DFT results

1. BiTaSe<sub>4</sub> in P-6m2, No. 187, biaxially strained by -1.5% in the (0001) plane: PBE+D3(BJ) atomic volume 23.6 Å³/atom
2. Nd2FeNi2Ge5 in Ibam: DFT (PBE) a 9.868 Å, cell length b 11.86 Å, unit-cell parameter c 5.936 Å
3. SrFe2ZrO6 in P4/mmm, at 9 GPa: SevenNet-0 (machine-learned potential) atomic volume 11.1 Å³/atom
4. Zn2SSe in P3m1, -1% uniaxial strain along [11-20]: DFT (r2SCAN) theoretical minimum direct band gap 1.901 eV
5. Ag<sub>2</sub>Sc<sub>2</sub>TeSe<sub>3</sub> in Fmm2, No. 42, lattice parameters set to Ag<sub>2</sub>In<sub>2</sub>TeSe<sub>3</sub> values: DFT (PBEsol) θ<sub>D</sub>^el 137.3 K
6. ZrNbCN in R3m, No. 160, biaxially strained by +2% in the (0001) plane: MS2 DOS near E<sub>F</sub> (about ±0.2 eV) 0.338 states/eV per atom, mean Fermi speed 6.674 10⁵ m/s
7. PbO (lead monoxide) in Pmn2<sub>1</sub>, No. 31, biaxially strained by -0.8% in the (010) plane: DFT-LDA (remark: doubtful) strain energy per atom 1.201 meV per atom, ⟨σ<sub>∥</sub>⟩ (tension positive) -1.373 GPa
8. LiAuF<sub>6</sub> (lithium hexafluoroaurate) in R-3, No. 148: SevenNet-0 (machine-learned potential) lowest optical phonon frequency at Γ (imaginary shown as negative) 89.31 cm^-1